We ran rev-vdW-DF2 on the reaction HCHO* → CH2* + O* on Mo(110) precovered with 10.7 O per nm² (1.12 nm² cell) (remark: this method missed its lab check on clean surfaces' barriers; the layer has a lower arrangement that the search missed; any barrier to entering the layer is left out) and found that its apparent activation energy relative to the gas-phase reactant is -1.15 eV.
When NH3(a) → NH2(a) + H(a) on Rh(111) precovered with 1.3 hexafluoroacetylacetonato ligands/nm² (1.57 nm² cell, hfac: hexafluoroacetylacetonate) is calculated with RPBE//rev-vdW-DF2, the transition-state energy relative to the adsorbed reactant is 1.72 eV and the reverse reaction barrier with respect to separately adsorbed products is 1.10 eV.